formula & symmetry & case & theory & calculated lowest direct bandgap [eV] \\
\hline
S2 Se1 Sn1 Zn2 & C2/m & - & r2SCAN+rVV10 & 0.254 \\
CO$_2$ (carbon dioxide) & Pa$\bar{3}$ & at 2 gigapascals & HSE06+D3 & 8.791 \\